Simulation summary

## monoclinic hafnium oxide, tungsten atom occupying a hafnium lattice site next to an oxygen-site vacancy, charge 0, spin 1, on the O site with 4 Hf at a mean 2.20 Å, about C1 symmetry, nucleus: Hf with 6 O at 2.06 to 2.19 Å, 3.32 Å from the atom with the most spin
r2SCAN on HSE06 geometries results
remark: hardly checked against measurements for such a metal; the isotropic part lacks core polarization
isotropic component of the ¹⁷⁷Hf hyperfine tensor: -15.4 MHz
axial part (A∥ − A_iso)/2 of the ¹⁷⁷Hf hyperfine tensor: -0.90 MHz